Simulation summary

crystal, symmetry, functional, result
MgZn4Al, Immm, r²SCAN, Zn quadrupolar coupling constant CQ (absolute value) 14.0 MHz; Zn NQR frequency ν_NQR (highest line) 4.19 MHz; EFG tensor eigenvalue Vzz for Al -1.09 ×10²¹ V/m²; ηQ(Al) 0.80; Al quadrupolar coupling constant CQ (absolute value) 3.88 MHz; Al NQR frequency ν_NQR (highest line) 1.06 MHz
hexagonal V4GeAsN2, No. 187, r²SCAN, As quadrupolar coupling constant CQ (absolute value) 89.1 MHz; As NQR frequency ν_NQR (highest line) 44.6 MHz; EFG tensor eigenvalue Vzz for N 0.03 ×10²¹ V/m²
tetragonal La2CrNi3As4, No. 115, r²SCAN, Cr quadrupolar coupling constant CQ (absolute value) 1.50 MHz; Cr NQR frequency ν_NQR (highest line) 0.749 MHz
monoclinic HAsTeO5, No. 14, r²SCAN+rVV10, As quadrupolar coupling constant CQ (absolute value) 54.3 MHz; As NQR frequency ν_NQR (highest line) 27.8 MHz; EFG tensor eigenvalue Vzz for Te -47.1 ×10²¹ V/m²; ηQ(Te) 0.07
monoclinic Cs2CeI4Br2, No. 12, r²SCAN+rVV10, Br quadrupolar coupling constant CQ (absolute value) 35.5 MHz; Br NQR frequency ν_NQR (highest line) 18.1 MHz
trigonal KTl3Cr2O8, No. 164, r²SCAN, Cr quadrupolar coupling constant CQ (absolute value) 1.55 MHz; Cr NQR frequency ν_NQR (highest line) 0.774 MHz
tetragonal Zr2CuAl, No. 123, r²SCAN, Cu quadrupolar coupling constant CQ (absolute value) 2.26 MHz; Cu NQR frequency ν_NQR (highest line) 1.13 MHz; EFG tensor eigenvalue Vzz for Al -2.34 ×10²¹ V/m²; ηQ(Al) 0.00; Al quadrupolar coupling constant CQ (absolute value) 8.29 MHz; Al NQR frequency ν_NQR (highest line) 2.49 MHz
CaPt2Al, Pmmn, r²SCAN, Al quadrupolar coupling constant CQ (absolute value) 10.8 MHz; Al NQR frequency ν_NQR (highest line) 3.20 MHz
hexagonal Zr3NiRhPdAl3, No. 174, r²SCAN, Pd quadrupolar coupling constant CQ (absolute value) 260 MHz; Pd NQR frequency ν_NQR (highest line) 77.9 MHz; EFG tensor eigenvalue Vzz for Al 0.94 ×10²¹ V/m²; ηQ(Al) 0.65; Al quadrupolar coupling constant CQ (absolute value) 3.32 MHz; Al NQR frequency ν_NQR (highest line) 0.931 MHz
rhombohedral NaLuO2, No. 166, r²SCAN, Lu quadrupolar coupling constant CQ (absolute value) 1201 MHz; Lu NQR frequency ν_NQR (highest line) 257 MHz; EFG tensor eigenvalue Vzz for O 0.091 ×10²¹ V/m²; ηQ(O) 0.00; O quadrupolar coupling constant CQ (absolute value) 0.057 MHz; O NQR frequency ν_NQR (highest line) 0.017 MHz
triclinic C8H16LiNO, No. 2, r²SCAN+rVV10, O quadrupolar coupling constant CQ (absolute value) 11.4 MHz; O NQR frequency ν_NQR (highest line) 3.08 MHz; EFG tensor eigenvalue Vzz for N -11.2 ×10²¹ V/m²; ηQ(N) 0.04; N quadrupolar coupling constant CQ (absolute value) 5.52 MHz; N NQR frequency ν_NQR (highest line) 4.20 MHz
tetragonal La9In2Al, No. 123, r²SCAN, Al quadrupolar coupling constant CQ (absolute value) 0.941 MHz; Al NQR frequency ν_NQR (highest line) 0.282 MHz
tetragonal Sc5GaAl2, No. 140, r²SCAN, Al quadrupolar coupling constant CQ (absolute value) 5.48 MHz; Al NQR frequency ν_NQR (highest line) 1.57 MHz
IrInGa, Pnma, r²SCAN, Ga quadrupolar coupling constant CQ (absolute value) 20.3 MHz; Ga NQR frequency ν_NQR (highest line) 10.4 MHz
monoclinic Na2Ca2US6, No. 12, r²SCAN+rVV10, Ca quadrupolar coupling constant CQ (absolute value) 1.11 MHz; Ca NQR frequency ν_NQR (highest line) 0.236 MHz; EFG tensor eigenvalue Vzz for U 5.64 ×10²¹ V/m²; ηQ(U) 0.16
tetragonal CaPdPtIn2, No. 129, r²SCAN, Pd quadrupolar coupling constant CQ (absolute value) 73.8 MHz; Pd NQR frequency ν_NQR (highest line) 22.1 MHz
trigonal InGa2F9, No. 150, r²SCAN, Ga quadrupolar coupling constant CQ (absolute value) 2.25 MHz; Ga NQR frequency ν_NQR (highest line) 1.13 MHz
CoMnIO6, P-31c, r²SCAN+U, Mn quadrupolar coupling constant CQ (absolute value) 12.2 MHz; Mn NQR frequency ν_NQR (highest line) 3.67 MHz; EFG tensor eigenvalue Vzz for I 4.39 ×10²¹ V/m²; ηQ(I) 0.00; I quadrupolar coupling constant CQ (absolute value) 73.1 MHz; I NQR frequency ν_NQR (highest line) 21.9 MHz
monoclinic Au5Bi2Sb2, No. 12, r²SCAN+rVV10, Sb quadrupolar coupling constant CQ (absolute value) 169 MHz; Sb NQR frequency ν_NQR (highest line) 50.1 MHz
orthorhombic Cs2CuBr2Cl2, No. 64, r²SCAN+U+rVV10, Cu quadrupolar coupling constant CQ (absolute value) 55.1 MHz; Cu NQR frequency ν_NQR (highest line) 27.6 MHz; EFG tensor eigenvalue Vzz for Br 26.1 ×10²¹ V/m²; ηQ(Br) 0.19; Br quadrupolar coupling constant CQ (absolute value) 195 MHz; Br NQR frequency ν_NQR (highest line) 98.0 MHz
K3NaU3S8, R-3m, r²SCAN+rVV10, Na quadrupolar coupling constant CQ (absolute value) 1.08 MHz; Na NQR frequency ν_NQR (highest line) 0.542 MHz
NaBr2Cl6, C2/c, r²SCAN+rVV10, Br quadrupolar coupling constant CQ (absolute value) 826 MHz; Br NQR frequency ν_NQR (highest line) 422 MHz
tetragonal LaAgZnAl2, No. 119, r²SCAN, Al quadrupolar coupling constant CQ (absolute value) 1.28 MHz; Al NQR frequency ν_NQR (highest line) 0.362 MHz
Ba2In3Ga4Ge, P-4m2, r²SCAN, Ge quadrupolar coupling constant CQ (absolute value) 51.2 MHz; Ge NQR frequency ν_NQR (highest line) 8.53 MHz